Computed values

* aqueous [TiF5(H2O)]²⁻ ion, octahedral, S = 1/2: B3LYP-D4/C-PCM with no outer waters d_min(Ti–F) 1.926 angstrom, max. Ti-F bond distance 2.009 angstrom, Ti–OH2 bond length 2.291 angstrom